[DFT-r2SCAN] rhombohedral Sc-Ni-Rh-Zn compound Sc4NiRh2Zn in R-3m, rhombohedral: stiffness matrix element C11 = 185 GPa, stiffness matrix element C12 = 93.5 GPa, stiffness matrix element C13 = 87.0 GPa, stiffness matrix element C33 = 187 GPa, stiffness matrix element C44 = 47.3 GPa, stiffness matrix element C14 = -4.3 GPa
[DFT-r2SCAN] monoclinic lead copper oxide (PbCu2O2) in C2/c, monoclinic: stiffness matrix element C46 = 1.8 GPa
[DFT-r2SCAN] monoclinic erbium molybdenum boride (ErMoB3) in P2_1/m, monoclinic: stiffness matrix element C46 = 7.3 GPa
[DFT-r2SCAN] cubic Ba-Ca-Rh compound Ba2Ca6Rh in Fm-3m, cubic: stiffness matrix element C11 = 20.4 GPa, stiffness matrix element C12 = 11.9 GPa, stiffness matrix element C44 = 11.3 GPa
[DFT-r2SCAN] monoclinic Nb-W-Mo compound Nb4W4Mo3 in C2/m, monoclinic: stiffness matrix element C11 = 377 GPa, stiffness matrix element C12 = 181 GPa, stiffness matrix element C13 = 200 GPa, stiffness matrix element C22 = 383 GPa, stiffness matrix element C23 = 195 GPa, stiffness matrix element C33 = 358 GPa
[DFT-r2SCAN] La2NiAu2 in C2/m: stiffness matrix element C44 = 22.9 GPa, stiffness matrix element C55 = 29.4 GPa, stiffness matrix element C66 = 14.4 GPa, stiffness matrix element C15 = 7.7 GPa, stiffness matrix element C25 = 6.6 GPa, stiffness matrix element C35 = 6.0 GPa
[DFT-r2SCAN] orthorhombic tantalum cobalt boride (TaCo3B2) in Imma, orthorhombic: stiffness matrix element C44 = 199 GPa, stiffness matrix element C55 = 184 GPa, stiffness matrix element C66 = 124 GPa
[DFT-r2SCAN] hexagonal Sr-Ca-Al-Sn compound Sr3Ca2Al5Sn in P-6m2, hexagonal: stiffness matrix element C11 = 74.5 GPa, stiffness matrix element C12 = 23.4 GPa, stiffness matrix element C13 = 22.0 GPa, stiffness matrix element C33 = 80.7 GPa, stiffness matrix element C44 = 19.3 GPa
[r2SCAN+U] monoclinic BaMn(PO4)2 in C2/m, monoclinic: stiffness matrix element C46 = -5.6 GPa
[DFT-r2SCAN] orthorhombic titanium chromium silicide (Ti2CrSi6) in C222, orthorhombic: stiffness matrix element C11 = 356 GPa, stiffness matrix element C12 = 69.2 GPa, stiffness matrix element C13 = 57.8 GPa, stiffness matrix element C22 = 332 GPa, stiffness matrix element C23 = 61.7 GPa, stiffness matrix element C33 = 444 GPa
[DFT-r2SCAN] hexagonal titanium gallium antimonide (Ti5GaSb3) in P6_3/mcm, hexagonal: stiffness matrix element C11 = 230 GPa, stiffness matrix element C12 = 83.4 GPa, stiffness matrix element C13 = 59.3 GPa, stiffness matrix element C33 = 252 GPa, stiffness matrix element C44 = 69.5 GPa
[DFT-r2SCAN] rhombohedral Ba-Pd-In-Ga compound Ba2Pd6InGa in R-3, rhombohedral: stiffness matrix element C15 = 4.2 GPa